* GdNiIn2 in Cmcm: r2SCAN calculated energy gap 0.0 eV
* NaLiSn2S5 in Ama2, #40: r2SCAN calculated energy gap 1.6 eV
* AcBr3 in P63/m, #176: HSE06 calculated energy gap 5.2 eV
* NbFeSi in Pnma, no spin: r2SCAN calculated energy gap 0.0 eV
* K2S2 in P63/mmc, #194: HSEsol calculated energy gap 2.6 eV
* NaLi3TiO4 in Fmm2, #42: r2SCANh calculated energy gap 6.2 eV
* Li2Yb8O9 in P-31m: HSE06 calculated energy gap 0.9 eV
* CuCdBS3 in Cc: HSEsol calculated energy gap 3.0 eV
* CsZn4As3 in P4/mmm: r2SCAN+rVV10 calculated energy gap 0.2 eV
* Rb2TiI6 in P-3m1, #164: HSE06 calculated energy gap 1.7 eV
* TlBiS2 in R-3m, #166: HSE06 calculated energy gap 0.8 eV [experiment: band gap 0.4 eV]
* CuHgSi2O6 in Imma, #74: r2SCAN calculated energy gap 1.7 eV
* VI2 in Pnma: PBE+D3 calculated energy gap 1.0 eV
* AgAuF4 in C2/m, #12: HSE06 calculated energy gap 2.8 eV
* Pb3Te2Se in Imm2, #44: HSE06 with spin-orbit coupling calculated energy gap 0.2 eV
* LiMg2GaS4 in I-4, #82: HSEsol calculated energy gap 4.1 eV
* Ba2SrAg3P3 in P-6m2, #187: HSEsol calculated energy gap 0.3 eV
* Li5SbO5 in C2/m, #12: r2SCANh calculated energy gap 4.9 eV
* CuCl9 in R-3, #148: PBE calculated energy gap 0.4 eV
* VO(OH) in Pc: r2SCANh calculated energy gap 1.6 eV
* Lu2NbO5(OH) in P-1, #2, ISPIN = 1: r2SCAN calculated energy gap 3.9 eV
* Hg2SnSe4 in I-4: r2SCAN+rVV10 calculated energy gap 0.6 eV
* Ag2InGaS4 in I-4, #82: r2SCANh calculated energy gap 1.8 eV
* Pb3Be3(TeO6)(PO4)2 in P321, #150: r2SCAN+rVV10 calculated energy gap 3.6 eV
* KMn4AsSe3 in Pm: HSE06 calculated energy gap 1.4 eV
* Cs2NiSb2 in I4/mmm, #139: HSE06 calculated energy gap 0.4 eV
* AgScP2S6 in P-31c: HSE06 calculated energy gap 3.1 eV
* CaU2N4 in P4/mmm, #123: r2SCAN calculated energy gap 0.2 eV
* TiMn6Ge6 in P-62m, #189: r2SCAN calculated energy gap 0.0 eV
* Na3As-type Rb3As in P63/mmc, no spin: PBE calculated energy gap 0.0 eV
* NaLu2NbO6 in Pnnm, #58: HSE06 calculated energy gap 5.0 eV
* CsLiSO4 in P4/nbm, #125: HSE06 calculated energy gap 7.0 eV